DFT results

Crystal	Symmetry	Method	net magnetization [μB per atom]
tetragonal Mg2LaSi2	I4/mmm, no. 139	r2SCAN meta-GGA	0.0